formula  symmetry  method  mean atomic volume [Å3/atom]
NiGaSi  P4/nmm  DFT (r2SCAN)  14
Au6InGa2  C2/c  DFT (r2SCAN)  18